First-principles data

At the r²SCAN + spin-orbit coupling + Boltzmann transport with a constant mean free path level, tetragonal Pd5CdP (P4/mmm, no. 123) (r2SCAN structure) (remark: not checked against measurements) shows a transverse orbital magnetoresistance Δρ/ρ at Bλ = 100 T nm (averaged over three axes) of 1.3 %, a transverse orbital magnetoresistance Δρ/ρ at Bλ = 1000 T nm (averaged over three axes) of 39 %, an orbital Δρ_∥/ρ_0 averaged over three axes at Bℓ = 100 T·nm of 0.52 % and an orbital Δρ_∥/ρ_0 averaged over three axes at Bℓ = 1000 T·nm of 12 %. According to PBE0-D3(BJ)//ωB97X-D3(BJ), the gas-phase dissociative ionization e⁻ + AlMe3(OMe2) → AlMe3⁺ + Me2O + 2 e⁻ (remark: not checked against measurements) has a thermodynamic threshold energy at 0 K of 9.53 eV. At the HSE06-D3(BJ)//r²SCAN+rVV10 level, the reaction O-H* + Ti(OiPr)4 → O-Ti(OiPr)3* + iPrOH (first ligand exchange) on m-HfO2(-111) surface with mixed hydroxylation, 2.3 bridging and 2.3 terminal OH per nm² (1.31 nm² cell) (remark: not checked against measurements) shows an E_ads of the unreacted molecule (negative = bound) of -3.49 eV, a ΔE_rxn from the separated reactants to the separated products of -3.24 eV and a reaction energy from separated reactants to adsorbed products, before desorption of -2.87 eV. According to ωB97X-D3(BJ), gaseous BH2(AsH3)⁺ (singlet, cation of: (arsine)dihydridoboron) has a Hirshfeld charge on B of 0.27 e, a Hirshfeld charge per terminal H on the central B atom of 0.00 e and a Hirshfeld charge on the arsine ligand of 0.73 e. At the rev-vdW-DF2//r²SCAN+rVV10 level, the reaction O-H* + AlMe2(OiPr) → O-AlMe(OiPr)* + CH4 (AlMe2(OiPr) = isopropoxodimethylaluminium) on methyl-terminated amorphous SiO2 with residual OH (2.8 Si-CH3 and 1.4 OH per nm²), a model of SiOCH (1.45 nm² cell) (remark: r2SCAN+rVV10 missed its lab check on barriers; one patch of a glass that a learned potential made; the slab may have a lower form) shows an activation barrier from the adsorbed state of 0.40 eV and an E_TS − E(separated reactants) of -0.63 eV. According to CCSD(T)//ωB97X-D3(BJ), the gas-phase dissociative ionization e⁻ + In(OMe)3 → In(OMe)2 + OCH3⁺ (rearranged) + 2 e⁻ (remark: not checked against measurements) has a thermodynamic threshold energy at 0 K of 10.11 eV. At the DLPNO-CCSD(T)/CBS//B3LYP-D4 plus ωB97M-V/SMD solvation level, the aqueous cleavage of the Si-F bond of SiF3-F by HO2⁻ (keeping its O-O bond) (3 further explicit waters, etchant at 1 mol/L, associative path) (remark: this method missed its lab check; the change with temperature is unreliable) shows a log10(k_Eyring/s⁻¹) per bond at 80 °C with 1 mol/L etchant of 1.3. At the HSE06 on r²SCAN geometries level, an O atom (bonded to 3 In and 1 Ga; 2.77 Å from the defect) at interstitial H (charge -1; as H on metal; nearest metals Ga at 1.5 Å, Ga at 3.0 Å, In at 3.0 Å, Ga at 3.1 Å and Ga at 3.2 Å) in amorphous In-Ga oxide (In:Ga = 3:1) (remark: such values missed their lab check; a learned potential made the glass; usually not the lowest form at this charge) shows a C_Q (e²qQ/h) of ¹⁷O of 3.56 MHz. At the LAK on r²SCAN geometries level, an In atom (bonded to 5 O; 3.31 Å from the defect) at interstitial H (charge -1; as H on metal; nearest metals Zn at 1.6 Å, In at 2.1 Å, Ga at 2.7 Å, In at 2.8 Å and In at 3.3 Å) in amorphous In-Ga-Zn oxide (In:Ga:Zn = 2:2:1) (remark: such values missed their lab check, which had only other elements; a learned potential made the glass; usually not the lowest form at this charge; includes a lasting rearrangement of the glass) shows a ¹¹⁵In nuclear quadrupole coupling constant (C_Q) of -192 MHz. At the DLPNO-CCSD(T)/CBS//B3LYP-D4 plus ωB97M-V/SMD solvation with no outer waters level, the reaction [Ge(OH)4] + C2H4O3 ⇌ [Ge(C2H2O3)(OH)2(H2O)] + H2O in aqueous solution (ligand, in any protonation state: glycolate) (remark: not checked against measurements, and ωB97M-V/SMD's mean absolute error on binding constants is 8.1 log units) shows a logarithm of the equilibrium constant (log_10 K) at 25 °C of -1.7. According to GGA-PBEsol, rutile TiO2 codoped with 1 Sc_Ti and 1 Ta_Ti per 8 f.u. (lowest arrangement found, stress-free, space group P1, the ideal rutile cell's axes a ≤ b) (remark: not checked against measurements; functionals give different space groups; undoped rutile TiO2 comes out much too soft; includes local shifts around the defects) has an average polar shift of Ti in the a direction of 0.005 angstrom, an avg. Ti polar shift ∥ b of 0.038 angstrom and an average polar displacement of Ti along c of 0.011 angstrom. According to r²SCAN on r²SCAN+rVV10 geometries, a Cl atom (in Cl4W; bonded to W, and to Ru of the surface) of reacted WCl6 (split into Cl4W (on Al and Ru) and 2 × Cl (on Al and Ru)) on bare, unpassivated (110) RuAl (coverage 1.00 per nm²) (remark: other products may be lower) has a net Bader charge of the chlorine atom in the ground state of -0.50 e, a final-state Bader charge of Cl, including the core-hole charge of -0.01 e and an adsorbate's uptake of Bader electrons in response to core ionisation (overstates the charge transfer) of 0.74.